Calculated properties

hydroxylated (101) face of α-cristobalite SiO<sub>2</sub> with 4.9 OH nm⁻² present as single silanols, band of the antisymmetric C-H stretch of CH3 bonded to Ga (4 modes per cell) at the reacting site after the step Hf-O-H* + GaMe3 → Hf-O-GaMe2* + CH4 (earlier: HfCl4 binds at O-H and loses Cl as HCl, then H2O replaces the grafted group's Cl with OH, releasing HCl (three times)), cell covering 1.6 square nanometres | r²SCAN+rVV10 (remark: the product may have lower forms) | d<sub>avg</sub> of the bonds involved in the stretching mode: 1.093 Å | interatomic force constant along the bond axis, from the Cartesian Hessian: 30.4 eV/Å²